Computed values

Task: estimate the rev-vdW-DF2 result for orthorhombic Ba2 O6 Sn1 Ti1 [Amm2] (uniaxially strained by +0.5% along [001]).
Answer: calculated lowest direct band-gap energy E_dir 2.562 eV

Q: What does PBE+D3(BJ) give for CuSbTe2 [P-4m2]?
A: The crystallographic density Dx is 6.711 g/cc, the average nearest-neighbour interatomic distance is 2.864 Å, the cell parameter a is 4.867 Å, the c-axis lattice parameter is 4.601 Å and the mean Sb-site bond distance (CN = 4) is 2.864 Å.

Task: estimate the r²SCAN result for vacancy-ordered double perovskite Rb₂SnBr₆ ((110) plane strained biaxially by +3%).
Answer: volume per atom 36 Å³/atom

Task: estimate the PBE+D3(BJ) result for In4Ga4P5As3 [Cm] (+1.6% uniaxial strain along [010]).
Answer: mh* (harmonic average over directions) 0.106 m₀, strain energy per atom 1.796 meV/atom and applied uniaxial stress (σ > 0 for tension) 1.481 GPa

Q: What does PBE+U give for orthorhombic Ba5 Eu1 Ge6 Si2 [Cmmm]?
A: The highest spin moment of any atom is 6.750 Bohr magnetons.

Task: estimate the PBE result for Sn2GeSeTe2 [P-3m1] (-1.5% biaxial strain in the (10-10) plane, other dimensions held).
Answer: average nearest-neighbour interatomic distance 2.988 Å, shortest Sn–neighbor distance in the first coordination shell 2.994 Å and longest Sn–X distance (X = first-shell neighbor) 3.152 Å

Q: What does PBEsol give for a sheet of As1 Br1 Cu1 Zn1?
A: The electronic density of states near the Fermi level (within about 0.2 eV) is 0.240 states/eV per atom.

Q: What does PBE+D3(BJ) give for rhombohedral Al1 Li1 Te2 [R3m]?
A: The bulk modulus K is 33 GPa.

Q: What does LDA give for orthorhombic Al1 In1 P1 Sb1 [Pmm2]?
A: The calculated band-gap energy is 0.3 eV.

Q: What does PET-MAD-S 1.6 (machine-learned potential) give for rhombohedral As2 Ga1 In4 N3 [R3m]?
A: The G_VRH is 28.36 GPa, the E_Hill is 76.95 GPa, the single-crystal elastic constant C11 is 118.3 GPa, the single-crystal elastic constant C12 is 67.30 GPa, the single-crystal elastic constant C13 is 65.84 GPa and the single-crystal elastic constant C33 is 185.6 GPa.

Task: estimate the PET-OMat-S (machine-learned potential) result for Hg2CuSn [Fm-3m].
Answer: lowest optical-branch frequency at the BZ center (negative for an imaginary mode) -56.11 1/cm

Q: What does EAM (force field) give for tetragonal Al2 Cu1 Ta1 [I-4m2] (remark: doubtful: it relaxed to a cell whose proportions differ from the given one's by over 8%)?
A: The single-crystal elastic constant C11 is 112.0 GPa, the single-crystal elastic constant C12 is 154.3 GPa, the single-crystal elastic constant C13 is 118.7 GPa, the single-crystal elastic constant C33 is 133.5 GPa and the single-crystal elastic constant C44 is 61.24 GPa.

Task: estimate the HSE06@PBE result for CSiO4 [I41md] (+1.2% uniaxial strain along [110]).
Answer: calculated lowest direct band-gap energy E_dir 7.054 eV

Q: What does PBE give for trigonal C1 N1 Nb1 W1 [P3m1] ((0001) plane strained biaxially by +2.25%)?
A: The cell parameter a is 3.008 Å, the c-axis lattice parameter is 5.718 Å, the crystallographic density Dx is 11.22 g/cc, the average nearest-neighbour interatomic distance is 2.226 Å, the shortest Nb–neighbor distance in the first coordination shell is 2.290 Å and the longest Nb–X distance (X = first-shell neighbor) is 2.293 Å.

Task: estimate the r²SCAN result for rock-salt CdSe (remark: doubtful).
Answer: electronic density of states near the Fermi level (within about 0.2 eV) 0.064 states/eV per atom

Q: What does r2SCAN+D3(BJ) give for trigonal Ga3 In1 S1 Se3 [P3m1] ((0001) plane strained biaxially by +1%)?
A: The me* is 0.17 m₀.

Q: What does PBEsol give for cubic Al1 O3 Sc1 [Pm-3m]?
A: The mh* (harmonic average over directions) is 0.647 m₀.

Q: What does MACE-MPA-0 (machine-learned potential) give for TaAl2 [P6222] (at 16 GPa)?
A: The volume per atom is 15 Å³/atom.

Q: What does AM05 give for tetragonal O4 Os1 Sr1 Zn1 [I4mm]?
A: The calculated band-gap energy is 0.0 eV.

Q: What does PBE give for orthorhombic Mn1 Si1 Zr1 [Pmc2₁]?
A: The formation energy per atom is -0.7 eV per atom.

Q: What does r2SCAN+rVV10 give for tetragonal WO₃ [P4/nmm] (remark: doubtful: it includes the strain energy of another functional's geometry)?
A: The total energy with respect to the Pm-3m structure is -23.67 meV/atom.

Q: What does CHGNet 0.3.0 (machine-learned potential) give for rhombohedral Ni1 Pt1 [R-3m]?
A: The volume per atom is 13 Å³/atom.

Q: What does r²SCAN give for tetragonal Lu1 Nb1 O4 [P-4m2] (in the unit cell of ScNbO₄)?
A: The calculated lowest direct band-gap energy E_dir is 2.334 eV.

Q: What does r²SCAN give for monoclinic F7 In1 Ni1 Sr1 [C2/c]?
A: The magnetic moment per atom is 0.2 Bohr magnetons per atom.